First-principles data

At the DD-r2SCANH level, ZnHgIn2F10 in #2 shows a calculated band gap of 7.01 eV.
At the PBEsol level, K3Na2AgTe3 in #38 (remark: doubtful: the cell and its end members may not have kept one structure) shows an energy of mixing from KNaTe and KAgTe in the P-62m structure of 3.939 meV/atom.
At the r2SCAN level, HfF4 in #43 shows a lowest optical phonon at the zone centre (negative if imaginary) of 73.37 cm⁻¹, a mean electronic relative permittivity of 2.225 and a long-wavelength refractive index (mean over directions) of 1.492.
According to DD-RSH-CAM, SbOBr in #129 has a calculated smallest direct gap of 3.029 eV.
At the LAK level, BaAg2Zn in R-3m shows a density of states within about 0.2 eV of the Fermi level of 0.490 states/eV per atom and a mean Fermi velocity of 6.318 10⁵ m/s.
At the MS-PBEl level, NbRh3Al2 in P4/mmm shows a formation energy of -0.98 eV/atom.
At the HSE06 level, Cs2Na2HgP2 in #166 shows a calculated smallest direct gap of 1.539 eV.
According to PBEsol, Cd5SSe3Te in #160 (at a pressure of 2 GPa) has a volume of 27.5 Å³/atom.